{"formula": "TiTaMnNi", "sg": "F-43m", "case": "+1% biaxial strain in (001), no Poisson relaxation", "xc": "DFT (r2SCAN)", "lowest optical phonon at the zone centre (negative if imaginary) [cm⁻¹]": 167.1}
{"formula": "TiNi2", "sg": "Fd-3m", "xc": "r²SCAN+rVV10", "density of states within about 0.2 eV of the Fermi level [states/eV per atom]": 1.151}